{"formula": "monoclinic LiZnF4", "sg": "P21/c", "xc": "r2SCAN meta-GGA", "site moments (Zn) [μB]": 0.30}